r²SCAN-D4//rev-vdW-DF2 predicts that solid La(ptac)3(bipy) (molecular crystal, space group P-1, Z = 2 in the primitive cell, hypothetical structure based on the Ce analogue) (remark: the same calculation in rev-vdW-DF2 missed its lab check on differences between like compounds) has a static-lattice sublimation energy of 197.0 kJ/mol, a molar enthalpy of sublimation at T = 298 K, taken as the electronic sublimation energy minus 2RT of 192.0 kJ/mol and a DFT-D4 dispersion term in the electronic sublimation energy of 116.7 kJ/mol.
PBE0-D4//rev-vdW-DF2 predicts that the sublimation Ga2(C2H6NO)2(Et)4(s) → Ga2(C2H6NO)2(Et)4(g) (C2H6NO has SMILES NCC[O-]) (molecular crystal, space group P21/c, Z = 2 in the primitive cell, hypothetical structure based on the Al analogue) (remark: the same calculation in rev-vdW-DF2 missed its lab check on differences between like compounds; the molecule's bonding changes as it leaves the crystal) has a static-lattice sublimation energy of 116.3 kJ/mol, a ΔH_subl at T = 298 K of 112.1 kJ/mol and a DFT-D4 dispersion term in the electronic sublimation energy of 115.3 kJ/mol.
r²SCAN-D4//rev-vdW-DF2 gives solid Cr(py)(CO)3 (molecular crystal, SG P21/c, 4 f.u./primitive cell) (remark: the same calculation in rev-vdW-DF2 missed its lab check on differences between like compounds) a static-lattice sublimation energy of 100.1 kJ/mol, a ΔH_subl at T = 298 K of 93.7 kJ/mol and a DFT-D4 dispersion term in the electronic sublimation energy of 48.6 kJ/mol.
rev-vdW-DF2 predicts that solid CoGa2(C5H10O2)2(tBu)4 (C5H10O2 has SMILES CC(C)(C[O-])C[O-]) (molecular crystal in P-1 with Z = 3 in the primitive cell, ordered approximant of a disordered structure) (remark: this method missed its lab check on differences between like compounds; this functional's sublimation energies depend on the pseudopotentials) has a static-lattice sublimation energy of 144.3 kJ/mol, a molar enthalpy of sublimation at T = 298 K, taken as the electronic sublimation energy minus 2RT of 139.4 kJ/mol, a static sublimation energy without molecular relaxation of 153.6 kJ/mol and an energy of the gas-phase optimised molecule relative to the isolated molecule in its crystal conformation of -9.3 kJ/mol.
r²SCAN-D4//rev-vdW-DF2 predicts that solid Pb(C11H21Si2)2 (C11H21Si2 has SMILES C[Si](C)(C)c1cc[c-]([Si](C)(C)C)c1) (molecular crystal, SG P21/c, 4 f.u./primitive cell) (remark: the same calculation in rev-vdW-DF2 missed its lab check on differences between like compounds) has a static-lattice sublimation energy of 132.7 kJ/mol, a molar enthalpy of sublimation at T = 298 K, taken as the electronic sublimation energy minus 2RT of 127.7 kJ/mol and a DFT-D4 dispersion term in the electronic sublimation energy of 95.0 kJ/mol.
r²SCAN+rVV10//rev-vdW-DF2 predicts that solid Fe(C11H16N)2 (C11H16N has SMILES c1cc[c-](CN2CCCCC2)c1) (molecular crystal, SG P21/c, 2 f.u./primitive cell) (remark: the same calculation in rev-vdW-DF2 missed its lab check on differences between like compounds) has a static-lattice sublimation energy of 155.5 kJ/mol and a ΔH_subl at T = 298 K of 151.3 kJ/mol.
r²SCAN-D4//rev-vdW-DF2 predicts that solid Tb(C5Me5)2(allyl) (molecular crystal, SG I-4, 4 f.u./primitive cell) (remark: the same calculation in rev-vdW-DF2 missed its lab check on differences between like compounds) has a static-lattice sublimation energy of 113.8 kJ/mol, a molar enthalpy of sublimation at T = 298 K, taken as the electronic sublimation energy minus 2RT of 108.8 kJ/mol and a DFT-D4 dispersion term in the electronic sublimation energy of 76.0 kJ/mol.
r²SCAN-D4//rev-vdW-DF2 predicts that the sublimation 1/3 Ni3(hfac)6(s) → NiC10F12H2O4(g) (molecular crystal, space group P21/c, 4 formula units per primitive cell, an ordered model of a disordered crystal) (remark: the same calculation in rev-vdW-DF2 missed its lab check on differences between like compounds) has a static-lattice sublimation energy of 129.7 kJ/mol and a molar enthalpy of sublimation at T = 298 K, taken as the electronic sublimation energy minus 2RT of 124.8 kJ/mol.